Task: estimate the RPBE ΔSCF on r2SCAN+rVV10 geometries result for a surface Pt atom (bonded to 9 Pt, and to Ga of the adsorbate; level with the adsorbate-free surface's top heavy atom; one of 3 alike) beside reacted GaEt3 (split into C2H5Ga (on Pt) and 2 × C2H5 (on Pt)) on clean Pt(111) (surface coverage 0.94 nm⁻²) (remark: its lab check passed, but had no case like this; other products may be lower).
Answer: E$_B$(Pt 4f7/2) (E$_F$ = 0, calibrated to one experimental line) 71.02 eV and Pt 4f7/2 binding energy shift relative to the substrate peak -0.04 eV